With r²SCAN, we obtain for the Ta_V defect in MoVSe2Te2 (space group P3m1) (on 1 of 4 sublattice sites) (remark: doubtful: it includes the strain energy of another functional's geometry) a substitution energy of -0.21 eV.
Calculations on the Ir_Ge defect in orthorhombic magnesium germanium nitride (on 1 of 8 sublattice sites) with HSE06 (remark: doubtful: it includes the strain energy of another functional's geometry) yield a substitution energy of 5.05 eV.
Calculations on the Cd_Au defect (site 1 of 3) in Y4Au3Al (space group Pmm2) (on 1 of 12 sublattice sites) with r²SCAN yield a substitution energy of 1.24 eV.
Calculations on the Zn_Au defect in Ag3AuSe2 (space group R32) (on 1 of 4 sublattice sites) with r²SCAN yield a substitution energy of 0.41 eV.
With r2SCAN+D3(BJ)+SOC, we obtain for the Lu_Bi defect in bismuth oxytelluride (space group I4/mmm) (on 1 of 10 sublattice sites) (remark: doubtful: it includes the strain energy of another functional's geometry) a substitution energy of -5.78 eV.
Calculations on the O_N defect in Hf5Zr2N2 (space group C2/m) (on 1 of 8 sublattice sites) with r²SCAN yield a substitution energy of -1.71 eV.
With PET-OMat-S (machine-learned potential), we obtain for the Ni_Au defect in AuGa (space group Pnma) (on 1 of 16 sublattice sites) a substitution energy of 0.14 eV.
With PET-OMat-S (machine-learned potential), we obtain for Ta substituting for Pt in PtTe (space group R-3m) (1 in 14) (remark: doubtful: it includes the strain energy of another functional's geometry) a substitution energy of 0.51 eV.
With r2SCAN+SOC, we obtain for the S_Bi defect in Ba2ZnBi2 (space group C2/c) (on 1 of 12 sublattice sites) a substitution energy of -1.03 eV.
With PBEsol, we obtain for Cd substituting for Ga (site 1 of 2) in Ga3AlSb4 (space group P-4m2) (1 in 12) a substitution energy of 0.61 eV.
With HSE06, we obtain for the W_Mo defect in HfMoSi (space group P31m) (on 1 of 9 sublattice sites) a substitution energy of 0.38 eV.
Calculations on Ni substituting for Pt in BaPtCu (space group P-6m2) (1 in 8) with OFR2 (remark: doubtful: it includes the strain energy of another functional's geometry) yield a substitution energy of 1.65 eV.